SrPt2B (P6_222, No. 180) by r2SCAN => mean atomic volume 17.4 Å³ per atom
PtZnGe (Pnma) by r2SCAN => mean atomic volume 16.2 Å³ per atom